* BrIMg4N2 [R-3m, #166]: r²SCAN ΔEf -1.00 eV/atom
* NiTa7 [P4/mmm]: PET-OMat-S (machine-learned potential) stiffness matrix element C44 44.91 GPa, Hill-averaged Poisson ratio 0.390, aggregate compressional wave velocity VP 3.993 km/s, shear sound speed (polycrystalline) 1.696 km/s, Debye temperature from elastic constants 220.4 K
* Ni4CdSb (nickel cadmium antimonide) [C2/m, #12]: r²SCAN average distance from the Cd site to its 12 nearest neighbors 2.709 angstrom
* RbInS2 (rubidium indium sulfide) [I-4m2, #119]: PBEsol (remark: without LO-TO splitting) highest optical phonon frequency at Γ 293 cm^-1
* CdMgO6TeZn [R3, #146]: PBEsol CBM effective mass 0.25 m_e
* Cd3ZnS3Te [P3m1], -1.5% biaxial strain in the (0001) plane: LDA E_strain 3.388 meV atom⁻¹, average of the two in-plane principal stresses (tension taken as positive) -1.473 GPa
* HgTaPd [P4/nmm], on the lattice of HgHfPd: rMS-RPBEl density of states within about 0.2 eV of the Fermi energy 0.695 states/eV per atom
* Ta2Nb2AsBi3 [Pmm2]: r²SCAN density of states within about 0.2 eV of the Fermi energy 0.256 states/eV per atom
* C2Si3 [Cm, #8], -1.6% biaxial strain in the (001) plane: PET-OMAD-S (machine-learned potential) atomic volume 11.6 Å^3/atom
* In2Ga2AlSb5 (indium gallium aluminum antimonide) [R3m, #160]: r²SCAN (remark: without LO-TO splitting) highest optical phonon frequency at Γ 316 cm^-1
* BaAuO2 [C2/m]: PET-OMAD-S (machine-learned potential) (remark: without LO-TO splitting) highest optical phonon frequency at Γ 574 cm^-1
* NiAlSb (nickel aluminum antimonide) [F-43m, #216]: LDA ΔEf -0.40 eV/atom